Calculated properties

Sr4AgAs (P2/m)
functional: SOGGA
DOS near EF (about ±0.2 eV): 0.700 states/eV per atom

Pb2Zn3STe4 (R3m)
functional: optB88-vdW
volume per atom: 33.0 Å3/atom

AuAgBr6 (P312)
functional: r²SCAN-L
formation energy from the elements: -0.25 eV atom⁻¹

Sb2SnSe5 (P1)
functional: DFT (LDA)
remark: doubtful
direction-averaged hole mass mh (harmonic mean): 0.953 m₀

HfCuSi2 (P4/nmm), +2.4% biaxial strain in (001), no Poisson relaxation
functional: DFT-HSE06
DOS near EF (about ±0.2 eV): 0.332 states/eV per atom
energy relative to the unstrained structure: 17.91 meV/atom
average in-plane normal stress (+ tensile, − compressive): 7.437 GPa

Sr2AuSb (Fm-3m)
functional: DFT-HSE06
theoretical direct gap Eg,dir: 0.960 eV

Rb2LiAlF6 (P-3m1), -3% biaxial strain in the (11-20) plane
functional: DD-PBE0+SOC
theoretical direct gap Eg,dir: 13.32 eV

BaSn2S3 (I4/mmm)
functional: r²SCANh
theoretical bandgap: 0.95 eV

YAg2Zn2 (I4/mmm), biaxially strained by +1.2% in the (110) plane
functional: HSEsol
DOS near EF (about ±0.2 eV): 0.441 states/eV per atom
energy relative to the unstrained structure: 2.803 meV/atom
average in-plane normal stress (+ tensile, − compressive): 1.849 GPa

Ba2TaO4 (I4/mmm), at 2 GPa
functional: HSE12
theoretical bandgap: 0.00 eV

α-BaHfP2O8, -0.75% [001] uniaxial strain
functional: DFT-r2SCAN
longest P–X distance (X = first-shell neighbor): 1.552 Å
average lateral strain: 0.208 %

LaCu5 (F-43m)
functional: optB86b-vdW
DOS near EF (about ±0.2 eV): 0.508 states/eV per atom

V3Mo2Pd (P4/mmm)
functional: DFT-HSE06
remark: doubtful: it includes the strain energy of another functional's geometry
formation energy from the elements: -0.14 eV atom⁻¹

BaAgSn (P4/nmm)
functional: DFT-r2SCAN
basal-plane resistivity due to electron-phonon scattering at 300 K: 37.14 μΩ cm
ρph(300 K) along c: 918.6 μΩ cm
λep: 0.464
electronic MFP λe (T = 300 K): 4.730 nm

IrAg3 (Cmmm)
functional: PET-OMat-S (machine-learned potential)
volume per atom: 16.6 Å3/atom

In3Al2P2As3 (R3m), +1% biaxial strain in (0001), no Poisson relaxation
functional: PET-OMat-S+D3(BJ) (machine-learned potential)
remark: without LO-TO splitting
highest Γ-point phonon frequency: 429 cm^-1

TiVMo6 (P4/mmm)
functional: DFT-HSE06
theoretical bandgap: 0.00 eV

InSbO3 (Pna21)
functional: SevenNet-l3i5 (machine-learned potential)
formation energy from the elements: -1.37 eV atom⁻¹

CuAgAl2C2O2Cl8 (P1), +1.5% uniaxial strain along [010]
functional: r²SCAN+D3(BJ)
unit-cell edge length a: 6.837 Å
b lattice parameter: 7.080 Å
unit-cell edge length c: 8.535 Å
theoretical density: 2.462 g/cm3
⟨dNN⟩: 1.864 Å
shortest center-to-vertex distance in the O coordination polyhedron: 1.124 Å

Cs2CdZrO4 (I-4)
functional: r²SCAN+D3(BJ)
εs: 11.3

AsVO4 (I41/amd)
functional: DFT-r2SCAN
average electron effective mass: 0.74 m₀

BaAg2SnS2Se2 (C2)
functional: DFT-HSE06
formation energy from the elements: -0.88 eV atom⁻¹

VTaCSe2 (P3m1), +1.5% biaxial strain in the (11-20) plane
functional: r²SCAN+D3(BJ)
DOS near EF (about ±0.2 eV): 0.227 states/eV per atom
energy relative to the unstrained structure: 3.891 meV/atom
average in-plane normal stress (+ tensile, − compressive): 2.483 GPa

Sn4Ge2SeTe5 (P3m1)
functional: DFT-r2SCAN
single-crystal elastic constant C33: 30.48 GPa
single-crystal elastic constant C44: 22.78 GPa
ν_VRH: 0.233
longitudinal acoustic velocity (polycrystalline average): 3.053 km s⁻¹
speed of sound (shear waves, polycrystal): 1.801 km s⁻¹
ΘD (elastic): 190.3 K